Simulation summary

Be2Mg2STe3 in P-4m2 by DFT (LDA) => m_e* 0.20 m0
Mg3Zn3S2Se2Te2 in C2 by DFT (r2SCAN) => m_e* 0.19 m0
Ga5C3N in P63mc by DFT (r2SCAN) => m_e* 0.16 m0
Ga4AlP4Sb in Imm2, no. 44 by DFT (r2SCAN) (remark: doubtful) => m_e* 0.31 m0
Li2HfWO6 in R-3 by hybrid DFT (HSE06) => m_e* 0.68 m0
MgCo3Mn6O16 in P3m1 by DFT (r2SCAN) (remark: not the ground state; doubtful) => m_e* 2.27 m0
YScIn2N4 in P2/m by optB86b-vdW => m_e* 0.24 m0
SrSiSO6 in P312, no. 149 by PBEsol+D3(BJ) => m_e* 0.63 m0